Calculated properties

We ran HSE06 on Na$_{4}$(BH$_{4}$)$_{3}$Br [P$\bar{4}$2m] and found that its calculated VBM–CBM gap is 7.21 eV.